Simulation summary

[DFT-HSE06] Cr3VMo2Nb2C4 (space group I4mm): formation energy from the elements = -0.01 eV per atom
[BLYP+U] SrHfV2O8 (space group C2/m): hole effective mass m_h* harmonically averaged over directions = 2.296 m₀
[PET-OMat-S (machine-learned potential)] Cu2BaSiSe2Te2 (space group C2): atomic volume = 28.1 Å³/atom
[TASK] ScMgNS (space group P4/mmm): calculated direct band gap = 1.573 eV
[BEEF-vdW] Ti4C3 (space group R3m): density of states within about 0.2 eV of the Fermi energy = 0.539 states/eV per atom
[WC] ordered Ta0.5Nb0.5As2 (space group Cm), -1.5% uniaxial strain along [001]: energy relative to the unstrained structure = 3.283 meV atom⁻¹, stress along the uniaxial loading direction (positive for tension) = -3.828 GPa
[rev-vdW-DF2] LaSi3 (space group Pmmn): density of states within about 0.2 eV of the Fermi energy = 0.481 states/eV per atom
[rMGGAC] Ba3SiO (space group Imma): calculated direct band gap = 0.380 eV